Task: estimate the r2SCAN+U result for SnV₆O₁₂ (space group R-3) (remark: the magnetic order is undecided).
Answer: maximum local magnetic moment 1.36 μB, magnetization 0.61 T, Fermi-level spin polarization magnitude 100 % and lowest energy among non-FM spin configurations, referenced to FM 1 meV per magnetic atom

Task: estimate the r2SCAN+rVV10 result for Ca4InO5 (space group I4/m).
Answer: theoretical energy band gap 0.00 eV

Task: estimate the r²SCAN result for a (10-1) slab of Mg₅ZnO₆ (space group C2/m).
Answer: surface energy γ 1.04 J/m2

Task: estimate the r2SCAN+U+rVV10 result for FeBrCl2 (space group C2/c).
Answer: mean atomic volume 26.6 Å^3/atom